Compound & Symmetry & Theory & Average electron effective mass [m_0] \\
\hline
monoclinic In2AlAsSe3 & Cm & r2SCAN+rVV10 & 0.16 \\
monoclinic K2Sn2Se5 & C2/c & r2SCAN+rVV10 & 0.50 \\
orthorhombic CuCoF7 & Imma & r2SCAN+U & 2.60 \\
hexagonal Ca2Co3O8 & P63mc & r2SCAN+U & 2.60 \\
monoclinic ordered Rb0.5K1.5ZnSn & Pm & r2SCAN & 0.83 \\
monoclinic TlGaBr4 & P21/c & r2SCAN+rVV10 & 1.50 \\
orthorhombic C10H10F6N2Ti & Ibam & r2SCAN+rVV10 & 8.20 \\
tetragonal Fr2MoOCl5 & I4mm & r2SCAN+U+rVV10 & 14.00 \\